DFT results

When MoO2Cl2 adsorbed on a full inhibitor layer of acetic acid (bound by AcOH + OH* → C2H3O2* + H2O; 6.7 per nm²), less one molecule per cell, on a-HfO2 with a surface OH coverage of 6.7 per nm² (cell footprint 1.19 nm²) is calculated with r2SCAN+rVV10 (remark: a state may have taken a lower form of the layer; one patch of a glass that a learned potential made; the reference layer relaxed to a lower form), the shortest Cl–H distance between the molecule and the surface (Cl in the molecule, H in the surface) is 2.27 angstrom, the nearest-neighbour distance from the molecule's Mo to inhibitor O is 2.13 angstrom, the Mo height of the precursor above the pristine layer's top heavy atom is 0.2 angstrom and the adsorbate net charge from Bader analysis is -0.11 e.

We ran transition-state theory on optB88-vdW//r2SCAN+rVV10 on the reaction [C4H9S]* + Ru(acac)3 → acac* + [C4H9S]Ru(acac)2 (Ru(acac)3 = tris(acetylacetonato)ruthenium) at a full inhibitor layer of butanethiol (bound by BuSH → C4H9S* + ½ H2; 5.7 per nm²) on clean Ru(0001) surface (1.57 nm² surface unit cell, gas-phase pressure of 10 Pa) (remark: not checked against measurements; a surface atom is drawn up, over an unknown barrier; an inhibitor lifts off the surface, over an unknown barrier; from a constrained structure, not a true saddle; includes a rearrangement of the surface; its electronic state is in doubt; the top may be a constrained point on the way into the layer; with estimated vibrations) and found that its log10[k(250 °C)/s⁻¹] for the adsorbed precursor state reacting is -58.3.

We ran transition-state theory on rev-vdW-DF2//r2SCAN+rVV10 on the reaction Ru(EtCp)2 → C14H17Ru* + H* (by C-H scission, on the surface's metal atoms; Ru(EtCp)2 = bis(ethylcyclopentadienyl)ruthenium) at a full inhibitor layer of (dimethylamino)trimethylsilane (bound by SiMe3(NMe2) → SiC3H9* + C2H6N*; 1.2 per nm²) on W(110) with a (2×1) array of threefold-coordinated O adatoms at a coverage of 0.5 ML (1.70 nm² surface unit cell, gas-phase pressure of 10 Pa) (remark: not checked against measurements; with estimated vibrations) and found that its Arrhenius E_a of the reaction from the adsorbed state at 250 °C is 1.41 eV, its log10[k(250 °C)/s⁻¹] for the adsorbed precursor state reacting is -0.1, its log10 k_r (reverse reaction, k_r in s⁻¹) at 250 °C is 6.8 and its base-10 logarithm of the reactive sticking coefficient, 250 °C is -10.4.

We ran optB88-vdW//r2SCAN+rVV10 on dimethylbis(methylcyclopentadienyl)hafnium adsorbed on a full inhibitor layer of aniline (bound by aniline → C6H6N* + ½ H2; 5.4 per nm²) on bare Cu(111) (1.48 nm² cell) (remark: not checked against measurements) and found that its adsorption energy for molecular (undissociated) adsorption, negative if favorable is -0.69 eV.

We ran transition-state theory on rev-vdW-DF2//r2SCAN+rVV10 on the reaction GaMe3 → GaMe2* + Me* (GaMe3 = trimethylgallium) at a full inhibitor layer of aniline (bound by aniline → C6H6N* + ½ H2; 4.5 per nm²) on bare (100) face of TiN (1.78 nm² surface unit cell, gas-phase pressure of 10 Pa) (remark: not checked against measurements; from a constrained structure, not a true saddle; with estimated vibrations) and found that its log10[k(250 °C)/s⁻¹] for the adsorbed precursor state reacting is -11.6.

We ran ωB97M-V//r2SCAN+rVV10 on bis(1-dimethylamino-2-propoxo)copper adsorbed on model SiOCH: methylated a-SiO2, 2.8 Si-CH3 nm⁻², 1.4 OH nm⁻² (cell footprint 1.45 nm²) (remark: not checked against measurements; one patch of a glass that a learned potential made; the slab may have a lower form) and found that its adsorption energy for molecular (undissociated) adsorption, negative if favorable is -1.43 eV.